DFT results

We ran PBE on CdIn2Se4 in Aem2 (remark: doubtful) and found that its hole effective mass (harmonic mean over directions) is 0.625 mₑ.
When CuCrO2 in C2/m (+2.4% [001] uniaxial strain) is calculated with r²SCAN (remark: doubtful: the k-points may have missed a band edge, or a crossing of bands), the calculated band gap is 1.87 eV. Experiment gives unstrained CuCrO2 (R-3m) a band gap of 3.2 eV.